When Zr2NbC2N in P-3m1 is calculated with MS2, the formation energy from the elements is -1.15 eV per atom.
We ran PET-MAD-S 1.6 (machine-learned potential) on VB3 in R-3m and found that its formation energy from the elements is -0.48 eV per atom.
We ran HSE06+D3(BJ) on Sc2B in P-3m1 and found that its formation energy from the elements is -0.04 eV per atom.
In the lab, ZrSi (phase not stated) shows a formation enthalpy of -159 kJ/mol. When zirconium monosilicide (ZrSi) in Fm-3m is calculated with HSE06 (remark: doubtful: it includes the strain energy of another functional's geometry), the formation energy from the elements is -0.78 eV per atom.
When GaTi2O in R3m is calculated with LDA, the formation energy from the elements is -1.74 eV per atom.
We ran rev-vdW-DF2 on PbSnBe2Sb4 in I-4 and found that its formation energy from the elements is 0.09 eV per atom.
We ran RPA@r²SCAN on InCaGe in P3m1 and found that its formation energy from the elements is -0.36 eV per atom.
When Cd4SSe3 in P-4m2 is calculated with LAK (remark: doubtful: it includes the strain energy of another functional's geometry), the formation energy from the elements is -0.84 eV per atom.
When HgZnAu2Cs2Te4 in C222 is calculated with r²SCAN+D3(BJ)-ATM, the formation energy from the elements is -0.62 eV per atom.
As measured, GaSe (phase not stated) has a formation enthalpy of -38 kcal/mol (298 K). When gallium(II) selenide (GaSe) in Fm-3m is calculated with RPA@r²SCAN, the formation energy from the elements is -0.40 eV per atom.
When InAu5 in P4/mmm is calculated with OFR2, the formation energy from the elements is -0.07 eV per atom.
When Hg4SSeTe2 in P-42m is calculated with PBEsol, the formation energy from the elements is -0.15 eV per atom.
When CaPb4S5 in Immm is calculated with r2SCAN, the formation energy from the elements is -1.04 eV per atom.
We ran r²SCAN+rVV10 on Co2Zr2Ca in I4/mmm and found that its formation energy from the elements is 0.05 eV per atom.
We ran PBEsol on InGa4AsP4 in R3m and found that its formation energy from the elements is -0.33 eV per atom.
We ran MS-PBEl on Cu4BaP2 in Cmmm and found that its formation energy from the elements is -0.41 eV per atom.
We ran HSE06 on BiIn6Ba2Sb in Amm2 and found that its formation energy from the elements is -0.40 eV per atom.
We ran SevenNet-l3i5 (machine-learned potential) on BiAlO4 in Cmcm and found that its formation energy from the elements is -1.51 eV per atom.
We ran PET-OMat-S (machine-learned potential) on AlPtRhMn in F-43m and found that its formation energy from the elements is -0.72 eV per atom.
When W2Ba3O9 in R-3m is calculated with PBEsol+D3(BJ), the formation energy from the elements is -2.82 eV per atom.
When CuAgZr4 in P4/mmm is calculated with OFR2, the formation energy from the elements is -0.12 eV per atom.
When InAg2Y3 in P4/mmm is calculated with r2SCAN, the formation energy from the elements is -0.45 eV per atom.
We ran PBEsol on HfTa2VC3 in R3m and found that its formation energy from the elements is -0.64 eV per atom.
We ran PET-OMAD-S (machine-learned potential) on Ga5PSb4 in R3m and found that its formation energy from the elements is -0.14 eV per atom.